Simulation summary

Crystal  Symmetry  System  Theory  Remark  Result  lab value
Al2Sc  Cmmm, no. 65  non-spin-polarized  DFT-r2SCAN  -  crystallographic density Dx 3.04 g/cm3; cohesive energy per atom 4.20 eV/atom; D(EF) 0.458 per eV per atom  Al2Sc (Fd-3m): density 3.017 g/cm³ (X-ray density)
Ca2F6Sr  I4/mmm, no. 139  -  DFT-r2SCAN  -  formation energy -4.24 eV/atom  -
La2O6Se  C2/c, no. 15  -  DFT-HSE06  -  formation energy -2.44 eV/atom  -
BeF2  C2/m, no. 12  -  r2SCAN+rVV10  -  bulk modulus 12 GPa  BeF2 (amorphous): bulk modulus 19 GPa (adiabatic)
Be2GaN4P (120) surface  Pmn21, no. 31  -  DFT-r2SCAN  -  surface energy per unit area 1.62 J/m2  -
MoO6W  P21, no. 4  -  DFT-r2SCAN  -  theoretical smallest valence-to-conduction band separation at the same k-point 1.80 eV  -
AsLuO4  I41/amd, no. 141  -  a search for surface states (r2SCAN)  -  theoretical portion of the bandgap spanned by surface states 0.48 eV; theoretical band gap narrowing due to occupied surface states 0.48 eV; theoretical in-gap extent of unoccupied surface states below the bulk CBM 0.00 eV  -
HgS6Sc2Sn  I41/amd, no. 141  -  r2SCAN+rVV10  -  magnetic moment 0.00 μ_B/atom  -
Ca6Lu2O9  P-3m1, no. 164  -  DFT-HSE06  -  theoretical smallest valence-to-conduction band separation at the same k-point 5.61 eV  -
PdSiS  Pca21  -  DFT-HSE06  -  theoretical bandgap 0.90 eV  -
SrLa2Ga2ZrN6  Cc  -  r2SCAN+rVV10  -  bulk modulus 93 GPa  -
KZr2V3O12  R-3c  -  DFT-HSE06  -  theoretical smallest valence-to-conduction band separation at the same k-point 4.54 eV  -
As5Sc6Te  C2/m, no. 12  -  DFT-r2SCAN  -  volume per atom 21.3 Å³ per atom  -
B8PtTa7  Pmmn, no. 59  -  DFT-r2SCAN  -  surface energy for the energetically favored orientation and termination 2.32 J/m2; work function ϕ of the energetically favoured termination of the easiest-to-form crystal face 5.45 eV; proportion of platinum on the lowest-energy crystal face as viewed from above 78 %  -
Ni3Pt11  P2/m  -  DFT-r2SCAN  -  crystallographic density Dx 18.92 g/cm3; energy relative to competing phases 17 meV per atom; cohesive energy per atom 5.53 eV/atom; D(EF) 0.92 per eV per atom  -
Np2Y  Cmmm, no. 65  -  DFT-r2SCAN  -  maximum local magnetic moment 3.70 Bohr magnetons; μ_0M_s 0.00 T; spin polarization ratio at the Fermi energy (absolute value) 0.00 %; energy change from FM to the most stable non-FM ordering -97.5 meV per magnetic atom  -
Sc2PdGe6  Cmce  -  BEEF-vdW  -  formation energy -0.40 eV/atom  -
CoSe4Zn3  I-42m, no. 121  -  DFT-r2SCAN  -  magnetic moment 0.00 μ_B/atom  -
AsCr4Mg5NaO24Si5  I-4c2, no. 120  -  r2SCAN+U  -  volume per atom 10.0 Å³ per atom  -
AlB5Cr4  Amm2, no. 38  -  DFT-r2SCAN  -  volume per atom 8.6 Å³ per atom  -
DyNa2O6Re (010) surface  P21/c, no. 14  -  DFT-r2SCAN  -  surface energy per unit area 1.07 J/m2  -
B2ClF11Hg3 (01-12) surface  R-3, no. 148  -  HSE06, as a correction to r2SCAN+rVV10  about 0.6 eV more on a face of like energy  HSE06 depth of the valence band maximum below the vacuum level 9.48 eV; hybrid-functional (HSE06) electron affinity at the most stable facet 5.58 eV  -
Mo2PtN  P63/mmc  (10-11) surface  DFT-r2SCAN  -  surface energy per unit area 2.20 J/m2  -
B2Ru3 (11-21) surface  P-62m, no. 189  -  DFT-r2SCAN  -  surface energy per unit area 2.86 J/m2  -